Q: What does r²SCAN+rVV10 give for the etch step CF4(g) → CF3 (near the surface, with no covalent bond to it) + F (on 1 Ti) (CF4 breaking its C-F bond) on bare (100) facet of TiC (lateral cell area of 1.21 nm²)?
A: The zero-point correction to the activation barrier from the adsorbed state is -0.10 eV, the zero-point vibrational energy correction to the TS energy, with separated reactants as the zero of energy is -0.09 eV, the ZPVE correction to the adsorption energy before reaction is 0.02 eV and the zero-point contribution to the reaction energy, referenced to the separated reactants and taken to the product is -0.08 eV.

Q: What does HISS give for K interstitial near the Si4O5N2–Si(001) interface (0.3 Å into the Si from interface 2, bonded to 1 H + 2 N + 6 O at charge +1, bonded to 1 H + 2 N + 2 O + 2 Si at charge -1) (remark: one site in one model; one charge is only metastable; includes a wider rearrangement of the stack; the same calculation in HSE06 missed its lab check)?
A: The thermodynamic charge-state transition energy (0/-1) from the top of the silicon valence band is 1.45 eV.

Q: What does optB88-vdW//rev-vdW-DF2 give for the elementary step CH3OH* ⟶ CH2OH* + H* on a Ru(0001) surface precovered with 2,4-dimethylpentadienyl (C7H11) at 1.3 nm⁻² (1.59 nm² cell, dmpd: 2,4-dimethylpentadienyl) (remark: not checked against measurements)?
A: The ΔE of reaction with adsorbates at infinite separation is -0.19 eV.

Q: What does r²SCAN+rVV10 give for 6-layer WS2 stacked AbA BcB CaC BcB CaC BcB from bottom to top (stacking notation starts at the bottom, capitals mark anions) (remark: not checked against measurements)?
A: The atom-averaged electrostatic potential of layer 5 minus that of layer 4 (counting from the bottom) is -54.9 mV, the charge transfer (CT) in electrons from lower layer 4 to upper layer 5 is 1.74 ×10¹² cm⁻², the atom-averaged electrostatic potential of layer 6 minus that of layer 5 (counting from the bottom) is 46.1 mV and the charge transfer (CT) in electrons from lower layer 5 to upper layer 6 is -1.66 ×10¹² cm⁻².

Task: estimate the HSE06-D3(BJ)//r²SCAN+rVV10 result for the reaction In(CH3)3(g) → In(CH3)2* + CH3* (dissociative adsorption; In(CH3)2 goes to the P atom and CH3 to the In atom) at two top atoms that face each other across a trough (bare In and bare P) on clean InP(110) (1.47 nm² cell) (remark: r2SCAN+rVV10 missed its lab check on barriers; a barrierless path may exist; a higher saddle may lie on the way; a lower path may exist; the saddle covers only a later part of the step; the saddle may be that of another motion).
Answer: activation energy measured from the first image of the path 0.16 eV and transition state energy E_TS referenced to the non-interacting reactants -1.46 eV

Q: What does r2SCAN meta-GGA give for interstitial hydrogen in amorphous indium tungsten oxide (In:W = 5:1) (sample #3 (165 atoms), Fermi level at the CBM, relative to ½H2) (remark: a learned potential made the glass; the activation energy is too high, to judge by measurements on In-Ga-Zn oxides)?
A: The ΔE_f(min) + ΔE_m(long-range) for charge state +1 is 0.27 eV.

Q: What does HISS give for Cu on Ga's site in zinc-blende GaAs in F-43m (net spin 1 μB at charge -1 and 0 μB at charge -2) (remark: such values missed their lab check)?
A: The relaxation energy in charge state -1, from the equilibrium geometry of charge state -2 is 0.11 eV, the S_HR in charge state -1, from the geometry of charge state -2 is 7.2, the effective vibrational quantum ħΩ at charge -1 along the generalized coordinate Q between charge states -1 and -2 is 15 meV, the relaxation energy in charge state -2, from the equilibrium geometry of charge state -1 is 0.12 eV, the S_HR in charge state -2, from the geometry of charge state -1 is 7.5 and the effective vibrational quantum ħΩ at charge -2 along the generalized coordinate Q between charge states -1 and -2 is 15 meV.

Q: What does optB88-vdW//rev-vdW-DF2 give for SiH2CH3 adsorbed on Ni/Si-terminated NiSi(111) precovered with 1.9 dmap per nm² (1.54 nm² cell, dmap: 1-dimethylamino-2-propoxide) (remark: the same calculation in rev-vdW-DF2 missed its lab check on clean surfaces; the layer has a lower arrangement that the search missed; the clean surface's cell may differ in width)?
A: The change in E_ads with respect to the pristine surface (positive = less strongly bound) is -0.03 eV.

Q: What does r²SCAN on HSE06 geometries give for the vacancy–S complex (Va_N–S_N) in AlN (charge +1, spin 1/2, about C1 symmetry, nucleus: Al with 4 N at 1.88 to 1.89 Å, 6.02 Å from the atom with the most spin) (remark: the isotropic part lacks core polarization)?
A: The isotropic ²⁷Al HFCC is 16.2 MHz and the ²⁷Al dipolar hyperfine coupling b (A_∥ = a_iso + 2b) is 1.47 MHz.

Task: estimate the optB88-vdW//rev-vdW-DF2 result for Al(CH3CH(CH2)CH3)2(EtCp) adsorbed at the Al/Ru termination of RuAl(110) (remark: the same calculation in rev-vdW-DF2 missed its lab check on binding energies; an adsorbate's ring lies on the surface, and has nearly left its metal; some starts fell apart, so it may be short-lived).
Answer: G_ads (harmonic), 10 Pa, 200 °C -1.79 eV, G_ads (harmonic), 10 Pa, 300 °C -1.42 eV and G_ads (harmonic), 10 Pa, 400 °C -1.06 eV

Q: What does RPBE//r²SCAN+rVV10 give for the reaction O-H* + ZnEt2 → O-ZnEt* + C2H6 (first ligand exchange) on β-Si3N4(0001) bearing 6.0 OH groups and 6.0 NH groups per nm² (1.50 nm² slab cell) (remark: r2SCAN+rVV10 missed its lab check on barriers)?
A: The ΔE‡ (from the adsorbed state) is 0.57 eV, the relative energy of the transition state (zero = separated reactants) is 1.07 eV, the reverse barrier height with respect to the products in their adsorbed state is 1.89 eV and the E_a,overall incl. desorption (largest energy increase from any state to a later one) is 1.07 eV.

Task: estimate the r²SCAN molecular dynamics result for the Si PKA in Si2N2O (sinoite-type, a > b > c, 3 N + 1 O coordinated site, 200 atoms, T = 0 K, PKA direction [-1 0.3 -0.33], 23° off the closest bond, passing 0.6 Å from the O atom 1.5 Å ahead).
Answer: maximum kinetic energy of any atom other than the PKA at a recoil energy of 35.7 eV 14.3 eV

Q: What does RPBE give for Mn diffusion along the Σ11 (332)[1-10] symmetric tilt grain boundary in fcc Cu (remark: the same calculation in r2SCAN missed its lab check; may depend on the cell's width)?
A: The activation energy in the easiest direction minus the bulk value is -0.58 eV and the Q_gb,min − Q_bulk + E_seg is -0.73 eV.

Task: estimate the ωB97M-V/C-PCM//B3LYP-D4 result for Si–O bond cleavage at Si(OH)2-O in the Si(OH)2O(SiH2O)2 ring (a cluster model of strained SiO2) by H3PO4 in aqueous solution (plus 3 explicit H2O, etchant conc. 1 M, proceeding associatively) (remark: this method missed its lab check).
Answer: Gibbs free energy at 25 °C of adduct intermediate Int1 referenced to the infinitely separated reactants 42.7 kJ/mol

Task: estimate the r2SCAN meta-GGA result for Nb incorporated on the Si sublattice (Nb_Si) in 4H-SiC in P63mc (4H, site Si_k, q = -1, 2S = 2) (remark: rough, as its electronic state depends on the k-points).
Answer: Nb–C distance to the 3 nearest C neighbors 2.08 Å, k_stretch(Nb–C) for the 3 nearest C atoms 12.8 eV/Å², Nb–C distance (4th nearest C atom) 2.22 Å and spring constant along the line from niobium to the 4th closest carbon atom 7.1 eV/Å²

Task: estimate the GGA-PBEsol result for Mg-doped monoclinic ZrO2 (P21/c) with 3.12% of cation sites doped, charge-compensating O vacancies on 1.56% of O sites and uncompensated O vacancies on a further 3.12% (zero stress, one Zr31MgO61 special quasirandom structure (SQS)) (remark: not checked against measurements).
Answer: minimum pseudocubic lattice parameter 5.132 Å, middle pseudocubic lattice parameter 5.188 Å and length of the longest pseudocubic cell edge 5.293 Å